DFT results

α-cristobalite SiO2(101) with a single-silanol density of 4.9 nm⁻², band of the symmetric C-H stretch of CH3 bonded to O (3 modes per cell) at the reacting site before the step O-Hf(OMe)3* + H2O → O-Hf(OH)(OMe)2* + MeOH (earlier: Hf(OMe)4 monomer binds at O-H and loses OMe as MeOH), 1.6 nm² supercell by GGA-PBEsol → avg. bond length (stretching bonds) 1.106 angstrom